Within LDA, a neutral missing Rb atom (v_{Rb}) in hexagonal perovskite rubidium nickel trichloride (30-atom cell, chemical potentials of the pure elements) (remark: doubtful: it includes the strain energy of another functional's geometry) is found to have a ΔEf of 4.03 eV. A neutral Ru vacancy (next to 8 Ru and 6 Si) in Ru5Si3 [Pbam] (32-atom cell, Si-rich) was studied in revTPSS (remark: doubtful: it includes the strain energy of another functional's geometry), where its ΔEf equals 1.86 eV. A neutral Al interstitial (Al_{i}) in trigonal InGaAlP3 [No. 156] (24-atom cell, chemical potentials of the pure elements) was studied in GGA-PBEsol (remark: doubtful), where its ΔEf equals 2.85 eV. Within GGA-PBE, a neutral missing Ge atom (v_{Ge}) (next to 4 Si) in orthorhombic Ge3Si2C [No. 44] (30-atom cell, chemical potentials of the pure elements) (remark: doubtful: it includes the strain energy of another functional's geometry) is found to have a ΔEf of 0.45 eV. A neutral missing Sn atom (v_{Sn}) (site 2 of 2) in orthorhombic Ag3Cu3Sn2 [No. 25] (biaxial ε∥ = -0.75%, (100) plane in the ordered lattice's basis, cell size 32 atoms, μi at pure-element values) was studied in r²SCAN (remark: doubtful: it includes the strain energy of another functional's geometry), where its ΔEf equals 0.59 eV. Within MACE-MPA-0 (machine-learned potential), a neutral Al-on-Ti antisite in TiTaCo3Al3 [P-4m2] (32-atom cell, from the pure elements) is found to have a ΔEf of 0.15 eV. Within GGA-PBEsol, a neutral missing N atom (v_{N}) (site 3 of 3) in rhombohedral ordered Sc0.8In0.2N [No. 166] (30-atom cell, chemical potentials of the pure elements) is found to have a ΔEf of 3.67 eV. Within PET-OMAD-S (machine-learned potential), a neutral missing Se atom (v_{Se}) (next to 3 Ta) in trigonal TaSnSe4 [No. 164] (24-atom cell, chemical potentials of the pure elements) (remark: doubtful: it includes the strain energy of another functional's geometry) is found to have a ΔEf of 2.46 eV. A neutral Si vacancy (next to 2 C) in Si5C4Ge [Cm] (30-atom cell, from the pure elements) was studied in PET-OMat-S (machine-learned potential), where its ΔEf equals 0.96 eV. A neutral missing As atom (v_{As}) in orthorhombic GaAl2PAs2 [No. 44] (30-atom cell, chemical potentials of the pure elements) was studied in MACE-MPA-0 (machine-learned potential), where its ΔEf equals 3.24 eV. A neutral S antisite on the Bi site (S_{Bi}) (next to 3 S) in sulphotsumoite (Bi3Te2S) (36-atom cell, chemical potentials of the pure elements) was studied in r2SCAN+D4 (remark: doubtful: it includes the strain energy of another functional's geometry), where its ΔEf equals 1.65 eV. Within PET-MAD-S 1.6 (machine-learned potential), a neutral missing Ge atom (v_{Ge}) (site 6 of 6) in trigonal ordered Ge0.75Si0.25 [No. 156] (Ge-rich case, periodic cell with 32 atoms) is found to have a ΔEf of 2.97 eV. A neutral missing Te atom (v_{Te}) (next to 4 Ca and 2 Pb) in tetragonal CaPbTe2 [No. 123] (32-atom cell, chemical potentials of the pure elements) was studied in MACE-MPA-0 (machine-learned potential), where its ΔEf equals 2.70 eV. A neutral Ag interstitial (Ag_{i}) in tetragonal BaAg2Se2 [No. 139] (25-atom cell, chemical potentials of the pure elements) was studied in PET-OMAD-S (machine-learned potential), where its ΔEf equals 1.66 eV. A neutral missing Pd atom (v_{Pd}) in L12 Fe3Pd [No. 221] (Pd-rich case, periodic cell with 32 atoms) was studied in GGA-PBE, where its ΔEf equals 2.26 eV. Within GGA-PBEsol, a neutral missing Pt atom (v_{Pt}) in MnP-type platinum monosilicide (-2% biaxial (001) strain, 32-atom supercell, Pt-rich conditions) is found to have a ΔEf of 1.41 eV. A neutral S interstitial (S_{i}) in trigonal ordered MoS0.5Se1.5 [No. 164] (36-atom cell, chemical potentials of the pure elements) was studied in LDA (remark: doubtful: it includes the strain energy of another functional's geometry), where its ΔEf equals 1.18 eV. Within r²SCAN, a neutral Au interstitial in Th3Au4 [R-3] (28-atom cell, Au-rich) is found to have a ΔEf of 0.92 eV. A neutral Cd antisite on the Zn site (Cd_{Zn}) (site 3 of 4) in trigonal ordered Cd0.5Zn0.5S0.75Se0.25 [No. 156] (48-atom cell, chemical potentials of the pure elements) was studied in r2SCAN+D4, where its ΔEf equals 0.16 eV. A neutral Li interstitial in tetragonal PbTiO3 [P4mm] (30-atom cell, from the pure elements) was studied in PET-OMat-S (machine-learned potential) (remark: doubtful: it relaxed to a cell whose proportions differ from the given one's by over 8%), where its ΔEf equals -0.53 eV. Within r²SCAN, a neutral Si vacancy in FeB-type HfSi [Pnma] (32-atom cell, Hf-rich) is found to have a ΔEf of 0.97 eV. A neutral missing Hf atom (v_{Hf}) in rhombohedral TiHfCN [No. 160] (28-atom cell, chemical potentials of the pure elements) was studied in GGA-PBE, where its ΔEf equals 5.15 eV. Within PET-MAD-S 1.6 (machine-learned potential), a neutral As antisite on the In site (As_{In}) (next to 4 As) in tetragonal ordered InSb0.5As0.5 [No. 115] (32-atom cell, chemical potentials of the pure elements) is found to have a ΔEf of 1.89 eV. A neutral N interstitial (N_{i}) in monoclinic ZrHf2N4 [No. 6] (28-atom cell, chemical potentials of the pure elements) was studied in SevenNet-l3i5 (machine-learned potential), where its ΔEf equals 1.07 eV. Within PBEsol+D3(BJ), a neutral P antisite on the In site (P_{In}) in tetragonal ordered InP0.5As0.5 [No. 122] (32-atom cell, chemical potentials of the pure elements) (remark: doubtful: it includes the strain energy of another functional's geometry) is found to have a ΔEf of 2.19 eV. Within GGA-PBEsol, a neutral missing Hf atom (v_{Hf}) (site 1 of 2) in orthorhombic Hf3NbO8 [No. 25] (24-atom cell, chemical potentials of the pure elements) is found to have a ΔEf of 9.99 eV. Within GGA-PBE, a neutral missing O atom (v_{O}) (next to 2 Al and 2 Y) in rhombohedral yttrium monoaluminate (YAlO3) [No. 155] (40-atom cell, chemical potentials of the pure elements) is found to have a ΔEf of 6.39 eV. Within GGA-PBE, a neutral missing B atom (v_{B}) in AlB2-type titanium diboride (B-rich case, periodic cell with 24 atoms) (remark: doubtful: it includes the strain energy of another functional's geometry) is found to have a ΔEf of 3.62 eV. A neutral missing Ge atom (v_{Ge}) (site 2 of 2) in rhombohedral ordered Ge0.4Si0.6 [No. 166] (Si-rich case, periodic cell with 30 atoms) was studied in rSCAN (remark: doubtful: it includes the strain energy of another functional's geometry), where its ΔEf equals 3.59 eV. Within LDA, a neutral Si antisite on the Ge site (Si_{Ge}) in rhombohedral ordered CoGe0.25Si0.75 [No. 146] (32-atom cell, chemical potentials of the pure elements) (remark: doubtful: it includes the strain energy of another functional's geometry) is found to have a ΔEf of -0.83 eV. The neutral Li interstitial (Li_{i}) in trigonal ordered Mg0.25Zn0.75O [No. 156] (32-atom cell, chemical potentials of the pure elements) was studied in PBE+D3 (remark: doubtful: it includes the strain energy of another functional's geometry), where its ΔEf equals 0.12 eV. Within PET-OMat-S+D3(BJ) (machine-learned potential), a neutral Sn interstitial (Sn_{i}) in trigonal ZrSn2S4Se2 [No. 156] (36-atom cell, chemical potentials of the pure elements) is found to have a ΔEf of 0.38 eV.